Compound	Space group	System	Method	Remark	Result	experimental value
ZrNi2In5	No. 139	-	DFT-r2SCAN	-	lattice parameter along the a axis 4.338 Å; c-axis lattice parameter 15.89 Å; density 8.693 g/cm³; nearest-neighbor distance averaged over all atoms 2.730 Å; shortest interatomic distance 2.618 Å	-
Sc4Ir3	No. 166	(0001) facet, 14.6 Å film	DFT-r2SCAN	-	γ_surf 1.14 J/m2	-
Mn3FeCo10	No. 6	-	DFT-r2SCAN	doubtful	ΔHf 0.05 eV/atom	-
TiNb2Sb	No. 131	neutral antisite Ti on the Nb sublattice (Ti_Nb), 32-atom cell	DFT-PBEsol	-	near-Fermi-level density of states (DOS, window half-width ≈ 0.4 eV) 1.111 states/eV per atom	-
Ga3PAs2	No. 9	-	rSCAN	doubtful: it includes the strain energy of another functional's geometry	ΔHf -0.48 eV/atom	-
Nb3TiC2Ge2	No. 156	neutral antisite Ti on the Nb sublattice (Ti_Nb) (site 2 of 3), 32-atom cell	DFT-HSE06	-	near-Fermi-level density of states (DOS, window half-width ≈ 0.4 eV) 0.384 states/eV per atom	-
3R-InSe	-	sheet, 1 layer	HSE06+D3	-	nearest-neighbor distance averaged over all atoms 2.641 Å; distance between the outermost atomic planes 5.303 Å; lattice parameter along the a axis 4.023 Å	-
Ta4MoCr	No. 123	-	DFT-PBEsol	-	lowest optical phonon frequency at Γ (imaginary shown as negative) 37.23 cm^-1	-
RhAsS	No. 31	(010) facet, 9.4 Å film	HISS	-	calculated band gap Eg 0.00 eV	bulk RhAsS (phase not stated): band gap = 1.2 eV
IrRh2Ni2Al5	No. 160	-	DFT-HSE06	doubtful: it includes the strain energy of another functional's geometry	ΔHf -1.04 eV/atom	-
CaNi2Cu4	No. 139	-	DFT-HSE06	doubtful: it includes the strain energy of another functional's geometry	ΔHf 0.02 eV/atom	-
Ni4Al	I4/m	(001) surface, 3.5 Å film	MVS	-	workfunction 4.85 eV	-